First-principles data

Formula; System; Method; Remark; Mass-weighted displacement ΔQ between the charge states (0/-1) [amu^½ Å]; Largest displacement of an atom between the charge states (0/-1) [Å]
m-HfO2; Mg-Ti pair (MgHf–TiHf), net spin 0 μB at charge 0 and 1 μB at charge -1, in a metastable form at charge -1; DD-r²SCAN; one charge is never the lowest (negative U); 1.72; 0.16